Crystal  Symmetry  System  Functional  Volume per atom [Å³ per atom]
La2RuAlO6  I4/m  +0.5% biaxial strain in the (001) plane  SevenNet-0 (machine-learned potential)  12
In₃Al₂As₅  Cm  -1.5% biaxial strain in the (001) plane  SevenNet-0 (machine-learned potential)  27